Calculated properties

crystal & symmetry & case & functional & remark & result & measured \\
\hline
CePt8 & P-31m & - & r2SCAN meta-GGA & - & formation energy -0.42 eV per atom & - \\
Mo15 Ru1 W16 & Immm & Ru as a dilute alloying solute & r2SCAN meta-GGA & with the Ru on W & heat of solution of the dopant 0.71 eV; heat of solution of the dopant at saturation 0.78 eV; change of volume by one atom of the dopant -2.1 Å³; binding energy of the dopant with a vacancy 0.50 eV & - \\
C3 Sc1 Ta3 & Cmcm & - & DFT (PBEsol) & - & calculated band gap 0.00 eV & - \\
face-centered cubic Co & - & - & r2SCAN meta-GGA & - & shear modulus 108 GPa; Young's modulus 276 GPa & Young's modulus 199.7 GPa (β (fcc), 298 K); Co (P63/mmc): shear modulus 75 GPa \\
Ca1 Ni1 O6 Ta1 Y1 & P21 & (0 0 1) slab, against: GaAs & HSE06, as a correction to r2SCAN+U & from the mean of two faces 1.5 eV apart; about 1.6 eV more on a face of like energy & ionisation energy by HSE06 6.08 eV; electron affinity by HSE06 0.90 eV & - \\
Bi1 Fe9 Hg4 Ni16 & P4/mmm & - & r2SCAN meta-GGA & - & density 9.69 g/cm³; energy above competing phases 263 meV/atom; cohesive energy 3.85 eV/atom; states at Fermi level 0.67 per eV per atom & - \\
Al1 Ga1 Gd1 Lu1 O6 & P21 & - & HSE06, of the electrons alone, at long wavelengths & - & birefringence 0.028; refractive index 1.980 & - \\
Te2 Tl1 Y1 & R-3m & - & r2SCAN+rVV10 & - & formation energy -1.25 eV per atom & - \\
Ag1 Mg2 Rh1 Sb2 & P21/m & - & r2SCAN+rVV10 & - & bulk modulus 81 GPa & - \\
F14 Mg4 Na2 Ti1 & C2/m & - & r2SCAN meta-GGA & - & net magnetic moment 0.00 μB per atom & - \\
S1 Si8 Te1 Ti6 & Imm2 & - & r2SCAN meta-GGA & - & formation energy -0.70 eV per atom & - \\
WMoB8 & P-6m2 & (10-10) surface, slab: large & r2SCAN meta-GGA & - & adsorption energy of H2O by r2SCAN -1.17 eV; adsorption energy of NH3 by r2SCAN -1.56 eV; adsorption energy of H2O less that of NH3 by r2SCAN 0.39 eV & - \\
tetragonal Ba2GdTaO6 & - & - & r2SCAN meta-GGA & - & formation energy -3.43 eV per atom & - \\
CsLaRh4As4 & P4/mmm & (001) surface & r2SCAN meta-GGA & - & surface energy 0.32 J/m² & - \\
NaSb2Te4 & R-3m & - & r2SCAN+rVV10 & - & volume 31.7 Å³ per atom & - \\
BeSnP2 & I-42d & - & the study of doping limits (r2SCAN, against HSE06's band edges) & - & n-type doping limit below the conduction-band bottom -0.02 eV; p-type doping limit above the valence-band top -0.08 eV; lower doping limit -0.08 eV & - \\
Ni9 Si1 & P-1 & - & r2SCAN meta-GGA & - & net magnetic moment 0.48 μB per atom & - \\
BaTi10Tc8Ge2 & P4/nmm & - & r2SCAN meta-GGA & - & density 6.95 g/cm³; energy above competing phases 13 meV/atom; cohesive energy 5.66 eV/atom; states at Fermi level 0.73 per eV per atom & - \\
Na3La8CuNb4O24 & P-1 & - & r2SCAN meta-GGA & - & formation energy -3.20 eV per atom & - \\
Si1 Te2 & R3 & - & r2SCAN+rVV10 & - & bulk modulus 17 GPa & - \\
As1 O5 Sb1 & P212121 & - & G₀W₀@r2SCAN & - & calculated band gap by G0W0 5.04 eV & - \\
Cd3 O12 Pb1 Ti4 & R-3 & - & r2SCAN meta-GGA & - & bulk modulus 55 GPa & - \\
Y7Sb3Se6 & P-31m & - & r2SCAN+rVV10 & - & volume 29.1 Å³ per atom & - \\
Ni2Pt2H & R-3m & - & r2SCAN meta-GGA & - & formation energy -0.03 eV per atom & - \\